compound & symmetry & case & functional & remark & principal component of A(¹⁷O) with the smallest absolute value [MHz] & intermediate-magnitude principal value of the ¹⁷O hyperfine tensor [MHz] & largest-magnitude principal value of the ¹⁷O hyperfine tensor [MHz] & A$_{iso}$^core(¹⁷O) [MHz] \\
\hline
alpha-quartz silica & P3$_{2}$21 & $\mathrm{Ge_{Si}}$-$\mathrm{Ge_{Si}}$ complex, charge -1, spin 1/2, about C1 symmetry, nucleus: O with 1 Si at 1.59 Å and 1 Ge at 1.79 Å, 1.79 Å from the atom with the most spin & HSE & this charge is never the stable one & -27.5 & -27.8 & -40.0 & 2.40 \\